DD-PBE0 gives F6InSb (No. 12) a calculated direct band gap of 6.416 eV.
HSE06+D3(BJ) gives C10F8 (No. 14) (under 1.5 GPa pressure) a calculated direct band gap of 4.022 eV.
evGW@r2SCAN predicts that AgC6F5 (No. 63) (under +3.38% shear between [001] and [100]) has a calculated direct band gap of 6.143 eV.
DFT-LDA gives Cs2NaIrCl6 (cesium sodium iridium chloride) (No. 225) (in the unit cell of Cs2AgIrCl6) a calculated direct band gap of 1.302 eV.
HSE06 hybrid DFT predicts that Ni2O10P2U (No. 2) has a calculated direct band gap of 3.764 eV, a hole effective mass m_h* harmonically averaged over directions of 2.337 m_0 and a max. atomic spin moment m_s of 1.738 μB.
HSE06@PBE predicts that Na2TeO4 (Cmcm) has a calculated direct band gap of 4.074 eV.
DD-PBE0 predicts that HfLiNaO6Te (No. 146) has a calculated direct band gap of 6.282 eV and a 50th-percentile optical transition energy of 12.69 eV.
HSE06 hybrid DFT predicts that C5Si4Sn (No. 156) has a calculated direct band gap of 3.259 eV.